DFT results

optB88-vdW predicts that monoclinic Ga4Mo2Ti3Hf3 [C2/m, monoclinic] (remark: doubtful: it includes the strain energy of another functional's geometry) has a mixing energy relative to Ti3MoGa2 and Hf3MoGa2 in the Cmmm structure of 28.36 meV per atom.